DFT results

Formula & System & Method & Remark & Average energy of the next-to-lowest majority-spin Mo d band within the conduction band, from the valence band edge [eV] & Onset of the second-lowest majority-spin Mo d-derived conduction-band level above the VBM [eV] & top of the second-lowest majority-spin Mo d-derived conduction-band level, measured from the valence band maximum [eV] & Electron occupancy of the next-to-lowest majority-spin Mo d level lying in the conduction band [%] & Mo weight of the second-lowest majority-spin Mo d level in the CB [%] \\
\hline
P63mc phase of ZnO incorporating 2.6×10²¹ Mo atoms per cm³ in place of 6.25% of its Zn atoms & periodic array of neutral dopants, at the undoped r2SCAN lattice, site symmetry m, no spin-orbit coupling & r2SCAN & not checked against measurements; another form is close in energy, and other methods may prefer it & 2.22 & 1.79 & 2.66 & 100 & 61 \\